Computed values

Calculations on SiO_ads on iridium (111) with rev-vdW-DF2 yield a smallest bond length between Si of the adsorbate and Ir of the surface of 2.40 angstrom and an intra-adsorbate O–Si bond length of 1.54 angstrom.